DFT results

DFT-PBEsol run on vacancy-ordered double perovskite Cs2SnBr6 finished: electron effective mass = 0.34 m₀